Computed values

## orthorhombic perovskite SmRhO<sub>3</sub>
fully quasi-harmonic phonons in HSE06 (with r2SCAN's k-mesh correction) results
HSE06 fully quasi-harmonic mean linear CTE at 300 K: 6.9 ppm/K